DFT results

## zinc-blende GaP (space group F-43m), Si on P's site, charge 0, spin 1/2, about Cs symmetry, nucleus: Ga with 3 P at 2.34 to 2.36 Å and 1 Si at 2.45 Å, 2.45 Å from the atom with the most spin
HSE06 results
remark: probably depends on the cell's size; sensitive to the k-mesh; the isotropic part lacks core polarization
⁶⁹Ga A-tensor eigenvalue of least magnitude: -15.8 MHz
middle principal value of A(⁶⁹Ga) by magnitude: -17.2 MHz
⁶⁹Ga principal hyperfine coupling constant (largest in magnitude): 105 MHz